TiMo5 in P2/m, no. 10 by PW91 -> density of states N(E) averaged over approximately E_F ± 0.2 eV 0.629 states/eV per atom